Simulation summary

Crystal; Space group; System; Method; Result
Ba6Pd5; R-3; (11-20) surface; r2SCAN; workfunction 2.25 eV
GaSn2Bi; I-42d; -; r2SCAN+rVV10; "density ρ 6.42 g cm⁻³; energy above the convex hull of competing phases 50 meV atom⁻¹; E_coh 3.05 eV/atom; DOS(EF) 0.09 per eV per atom"
Hg2CdZnTe4; R3m; -; r2SCAN+rVV10; "G 15 GPa; Young's modulus E 41 GPa"
CrB-type BNi; -; (110) surface, non-spin-polarized; r2SCAN; workfunction 4.81 eV